We ran DFT-PBEsol on CoNiCu2 in P-6m2 and found that its longitudinal acoustic velocity (polycrystalline average) is 5.651 km/s, its S-wave velocity of the polycrystalline material is 2.860 km/s and its θD^el is 431.2 K.
We ran DFT (r2SCAN) on antifluorite Mg2Ge in Fm-3m and found that its longitudinal acoustic velocity (polycrystalline average) is 6.277 km/s, its S-wave velocity of the polycrystalline material is 3.997 km/s and its θD^el is 471.3 K. In the lab, it shows a Debye temperature of 492 K (single crystal, from elastic constants).
We ran DFT-PBEsol on Cu2AuPdLu4 in Pm, No. 6 and found that its longitudinal acoustic velocity (polycrystalline average) is 3.433 km/s, its S-wave velocity of the polycrystalline material is 1.673 km/s and its θD^el is 205.3 K.
When In2Al2BAs2P3 in Cm is calculated with PET-OMat-S+D3(BJ) (machine-learned potential), the longitudinal acoustic velocity (polycrystalline average) is 5.609 km/s, the S-wave velocity of the polycrystalline material is 3.101 km/s and the θD^el is 373.1 K.
We ran EAM (force field) on Fe in Fm-3m, No. 225 and found that its longitudinal acoustic velocity (polycrystalline average) is 2.998 km/s, its S-wave velocity of the polycrystalline material is 1.277 km/s and its θD^el is 186.4 K. In experiments on Fe (phase not stated), the longitudinal speed of sound is 5950 m/s (polycrystal, 293 K, isotropic, unbounded solid) and the Debye temperature is 453 K (calorimetric, average over temperature range). In experiments on Fe (α, Im-3m), the transverse speed of sound is 3.24 km/s (298 K).
We ran MACE-MPA-0 (machine-learned potential) on CoRuHfSc in F-43m, No. 216 and found that its longitudinal acoustic velocity (polycrystalline average) is 5.096 km/s, its S-wave velocity of the polycrystalline material is 2.775 km/s and its θD^el is 364.9 K.
We ran DFT (r2SCAN) on Ni7Pt5 in C2/m, No. 12 and found that its longitudinal acoustic velocity (polycrystalline average) is 4.783 km/s, its S-wave velocity of the polycrystalline material is 2.462 km/s and its θD^el is 350.7 K.
When Ga2Al2B2As5P in C2 is calculated with PET-OMAD-S (machine-learned potential), the longitudinal acoustic velocity (polycrystalline average) is 5.758 km/s, the S-wave velocity of the polycrystalline material is 3.276 km/s and the θD^el is 406.1 K.
When InAl4GaP3Sb3 in Pm, No. 6 is calculated with DFT (r2SCAN), the longitudinal acoustic velocity (polycrystalline average) is 5.375 km/s, the S-wave velocity of the polycrystalline material is 3.073 km/s and the θD^el is 345.9 K.
We ran PET-OMat-S (machine-learned potential) on SiGe5C4 in Cm, No. 8 and found that its longitudinal acoustic velocity (polycrystalline average) is 7.255 km/s, its S-wave velocity of the polycrystalline material is 4.488 km/s and its θD^el is 618.5 K.
When Mn2SrBaF12 in R-3m, No. 166 is calculated with DFT (r2SCAN), the longitudinal acoustic velocity (polycrystalline average) is 4.723 km/s, the S-wave velocity of the polycrystalline material is 2.501 km/s and the θD^el is 353.5 K.
When Al7P4Sb2As in P1, No. 1 is calculated with PET-MAD-S 1.6 (machine-learned potential), the longitudinal acoustic velocity (polycrystalline average) is 6.096 km/s, the S-wave velocity of the polycrystalline material is 3.498 km/s and the θD^el is 405.9 K.
We ran DFT-PBEsol on SrBa2STeSe in Pm, No. 6 and found that its longitudinal acoustic velocity (polycrystalline average) is 3.844 km/s, its S-wave velocity of the polycrystalline material is 2.200 km/s and its θD^el is 223.5 K.
We ran DFT (r2SCAN) on Co3FeGe in Cmcm, No. 63 and found that its longitudinal acoustic velocity (polycrystalline average) is 6.003 km/s, its S-wave velocity of the polycrystalline material is 3.304 km/s and its θD^el is 486.3 K.
When Au8TaSc in P4/m, No. 83 is calculated with DFT-PBEsol, the longitudinal acoustic velocity (polycrystalline average) is 3.692 km/s, the S-wave velocity of the polycrystalline material is 1.655 km/s and the θD^el is 216.1 K.
We ran PET-OMAD-S (machine-learned potential) on Ca3PCl3 perovskite and found that its longitudinal acoustic velocity (polycrystalline average) is 5.914 km/s, its S-wave velocity of the polycrystalline material is 3.533 km/s and its θD^el is 396.1 K.